Calculated properties

Crystal & System & Method & Remark & Lower limit of log10 r_uptake(Cu(111)) − log10 r_uptake(SiOCH) at 150 °C & Upper limit of log10 of the uptake rate on Cu(111) over that on SiOCH at 150 °C \\
\hline
bare Cu(111) versus methylated amorphous SiO2 (SiOCH model) with 2.8 Si-CH3 per nm² and 1.4 OH per nm² & initial uptake of bis(ethylcyclopentadienyl)ruthenium after the inhibitor methanethiol (100 Pa; a full layer wherever it stays), precursor gas at 10 Pa & transition-state theory on rev-vdW-DF2//r2SCAN+rVV10 (no better than guessing on published processes) & this method missed its lab check on sticking probabilities; first steps on ideal surfaces, not a film's selectivity; one patch of a glass that a learned potential made; the limits are for a further step that takes 1 s or no time; the slab may have a lower form; this approach missed its lab check on selectivity & -2.1 & 0.8 \\